the gas-phase dissociation TaCl4(NMe2)⁻ → TaCl4 + NMe2⁻ by ωB97M-V//ωB97X-D3(BJ) (remark: not checked against measurements) => 0 K dissociation energy 4.81 eV
the gas-phase dissociation TeEtCl⁻ → TeCl + C2H5⁻ by ωB97M-V//ωB97X-D3(BJ) (remark: not checked against measurements) => 0 K dissociation energy 3.90 eV
rearranged BFI2⁺ → BI2 + F⁺ (gas phase) by ωB97M-V//ωB97X-D3(BJ) (remark: not checked against measurements) => 0 K dissociation energy 14.85 eV
gas-phase dissociation SiH3(CH2SiMe3)⁺ → SiH3⁺ + CH2SiMe3 by ωB97M-V//ωB97X-D3(BJ) (remark: not checked against measurements) => 0 K dissociation energy 2.58 eV
loss of H⁻ from gaseous H2CN⁻ to give HCN, parent molecule: methaniminyl radical by ωB97M-V//ωB97X-D3(BJ) (remark: not checked against measurements) => 0 K dissociation energy 0.87 eV
PbOCl⁻ formation by gas-phase elimination of atomic Cl from PbOCl2⁻ by ωB97M-V//ωB97X-D3(BJ) (remark: not checked against measurements) => 0 K dissociation energy 2.67 eV
gas-phase dissociation Hf(OMe)4(PH3)⁺ (rearranged) → Hf(OMe)4 + PH3⁺ by ωB97M-V//ωB97X-D3(BJ) (remark: not checked against measurements) => 0 K dissociation energy 2.29 eV
Rh(PF3)⁻ formation by gas-phase elimination of atomic H from RhH(PF3)⁻ by ωB97M-V//ωB97X-D3(BJ) (remark: not checked against measurements) => 0 K dissociation energy 3.00 eV
reaction AlHF⁺(g) → AlF(g) + H⁺(g) by ωB97M-V//ωB97X-D3(BJ) (remark: not checked against measurements) => 0 K dissociation energy 7.05 eV
gas-phase dissociation MoOCl(OiPr)⁻ → MoOCl⁻ + OiPr by ωB97M-V//ωB97X-D3(BJ) (remark: not checked against measurements; a ground state's spin is unsure) => 0 K dissociation energy 4.25 eV
breakup of the free negative ion Ge(CF3)⁻ into CF3 and a singly charged germanium anion by ωB97M-V//ωB97X-D3(BJ) (remark: not checked against measurements) => 0 K dissociation energy 3.16 eV
Ru + O⁻ dissociation channel of gas-phase RuO⁻ by ωB97M-V//ωB97X-D3(BJ) (remark: not checked against measurements; an atom's spin-orbit lowering may be too small) => 0 K dissociation energy 4.50 eV
gas-phase dissociation NHiPr⁺ (rearranged) → iPr + NH⁺, parent molecule: isopropylaminyl radical by ωB97M-V//ωB97X-D3(BJ) (remark: not checked against measurements; a ground state's spin is unsure) => 0 K dissociation energy 11.99 eV
gas-phase dissociation B2Cl4⁻ → BCl2⁻ + BCl2, parent molecule: diboron tetrachloride by ωB97M-V//ωB97X-D3(BJ) (remark: not checked against measurements) => 0 K dissociation energy 4.81 eV
gas-phase dissociation allyl⁻ → CH2CHCH⁻ + H, parent molecule: allyl radical by ωB97M-V//ωB97X-D3(BJ) (remark: not checked against measurements) => 0 K dissociation energy 4.28 eV
the gas-phase dissociation CoFCl2⁻ → CoCl2 + F⁻ by ωB97M-V//ωB97X-D3(BJ) (remark: not checked against measurements) => 0 K dissociation energy 3.71 eV